Computed values

Crystal & Symmetry & System & Theory & Remark & Result \\
\hline
cobalt monosilicide (CoSi) & P213 & freestanding 1.75-nm-thick (100)-oriented thin film, 32 at. layers, each face Co/Si-term. and cut 0.87 Å above next Co/Si layer, ordered F(ads) on top face, 5.2 at./nm², T = 300 K, I ∥ higher-conductance in-plane <100>, atomic-sphere-projected & r2SCAN meta-GGA & magnetic here, unlike the bulk, perhaps spuriously; functionals differ widely on its moments & proportion of the total ballistic conductance G_bal in atomic plane 6 from the top (a plane of silicon) 0.2 %; proportion of the total ballistic conductance G_bal in atomic plane 7 from the top (a plane of silicon) 0.4 %; proportion of the total ballistic conductance G_bal in atomic plane 8 from the top (a plane of cobalt) 5.3 %; proportion of the total ballistic conductance G_bal in atomic plane 9 from the top (a plane of cobalt) 4.5 %; proportion of the total ballistic conductance G_bal in atomic plane 10 from the top (a plane of silicon) 0.2 %; proportion of the total ballistic conductance G_bal in atomic plane 11 from the top (a plane of silicon) 0.2 % \\
clean amorphous Al2O3 & - & surface Al atom (bonded to 4 O; 2.4 Å below the adsorbate-free surface's top heavy atom) beside reacted ZnEt2 (split into C2H5Zn (on O) and C2H5 (on Al)), coverage = 0.90/nm2 & HSE06 ΔSCF on r2SCAN+rVV10 geometries & its lab check passed, but had no case like this; one small patch, and a learned potential made the glass; its calibration, in a metal, may not carry over; other products may be lower & Al 2p3/2 binding energy (referenced to the vacuum level of the adsorbate-free surface, calibrated to one measured line) 80.36 eV \\
perovskite SrTiO3/CaTiO3 (110) superlattice & - & 3 and 1 cation planes in turn, stress-free, space group Pnc2, pseudocubic axes a ≤ b, single domain at 0 K and fixed strain & r2SCAN+rVV10 with PBEsol's Born charges and ε∞ & this method missed its lab check; a very soft mode makes the permittivity uncertain normal to the layers; the cell is polar, so this may be a frozen ferroelectric's response; omits the quantum motion that keeps real SrTiO3 non-polar & average static dielectric constant 314; static permittivity ε_⊥ perpendicular to the layers 474; static dielectric tensor component ε_aa 424; static dielectric constant along b 424; static ε_r along c 92.6 \\
hydroxylated monoclinic HfO2(001), with 7.6 bridging OH per nm² & - & surface Hf atom (bonded to 6 O, and to N of the adsorbate; 1.1 Å below the adsorbate-free surface's top heavy atom) beside intact adsorbed NH3, coverage 0.95 per nm² & HSE06 ΔSCF on r2SCAN+rVV10 geometries & its lab check passed, but had no case like this; its calibration, in a metal, may not carry over; less sure for a transition metal in a compound & Hf 4f7/2 binding energy (referenced to the vacuum level of the adsorbate-free surface, calibrated to one measured line) 21.37 eV \\